Calculated properties

## PtRb<sub>2</sub>H<sub>4</sub> in I4/mmm
GGA-PBE results
volume: 21.7 Å³/atom

## InGaNAs in P3m1, +2.4% uniaxial strain along [1-100]
AM05 results
volume: 19.4 Å³/atom